First-principles data

Formula  Symmetry  System  Theory  Result
ScMnPb  P6̄2m, hexagonal  -  N12  calculated band-gap energy 0.00 eV
BaPtAuBiSb  P21/m  (010) surface, 9.6 Å film  r2SCAN meta-GGA  surface energy per unit area 0.59 J/m²
VRh  Cmmm  (100) surface, 17.3 Å film  r2SCAN meta-GGA  near-Fermi-level density of states (DOS, window half-width ≈ 0.2 eV) 0.967 states/eV per atom
Sc₂Se₃(010) surface  P2₁/m, monoclinic  13.3 Å thin film  HSE06 hybrid DFT  mean nearest-neighbour distance 2.581 angstrom; slab thickness d between the centres of the outermost atoms 12.45 angstrom; min. internuclear distance 2.460 angstrom